orthorhombic BaFeTe3 (space group #63) / r²SCAN / atomic volume: 35.5 Å^3/atom
triclinic NaLiCuOF2 (space group #1) / r²SCAN / atomic volume: 10.2 Å^3/atom
Bi2Nb4O13 (space group C2) / r²SCAN+rVV10 / atomic volume: 13.7 Å^3/atom
rhombohedral BeNi3O4 (space group #160) / HSE / atomic volume: 8.8 Å^3/atom
orthorhombic SmMo2Fe10 (space group #71) / r²SCAN / atomic volume: 13.8 Å^3/atom
tetragonal LaCuZrN2 (space group #129) / r²SCAN / atomic volume: 15.3 Å^3/atom
Nd2CuTiO6 (space group P-1) / r²SCAN / atomic volume: 12.1 Å^3/atom
Y2NiSiO6 (space group Cmc21) / r²SCAN+U / atomic volume: 13.6 Å^3/atom